{"compound": "cubic indium(III) oxide", "system": "pair made of F at an interstitial site and a Mo dopant on an In site, charge +1, spin 1/2, on the In site with 6 O at a mean 2.19 Å, about C1 symmetry, nucleus: Mo with 6 O at 1.85 to 2.18 Å and 1 F at 2.07 Å, part of the defect and with the most spin", "method": "PBEsol on HSE06 geometries", "remark": "transition-metal guests' couplings missed their lab check; the orbital term is left out, and may be large", "A_iso(⁹⁵Mo) [MHz]": 61.4, "molybdenum-95 axial hyperfine coupling b (A∥ = a + 2b) [MHz]": 31.1}
{"compound": "hydroxylated rutile SnO2(110) at terminal and bridging OH coverages of 4.7 and 4.7 per nm²", "system": "reaction O-H* + Sn(dmamp)2 → O-Sn(dmamp)* + Hdmamp (first ligand exchange; dmamp = 1-dimethylamino-2-methyl-2-propoxo), 1.29 nm² simulation cell", "method": "RPBE//r2SCAN+rVV10", "remark": "r2SCAN+rVV10 missed its lab check on barriers; a lower path may exist; crowded by its periodic images; sensitive to the slab's thickness", "barrier height referenced to the adsorbed state [eV]": 0.75, "relative energy of the transition state (zero = separated reactants) [eV]": 1.00, "reverse reaction barrier relative to the adsorbed product state [eV]": 0.11, "overall energy barrier including desorption (largest rise from any state to a later one) [eV]": 1.00}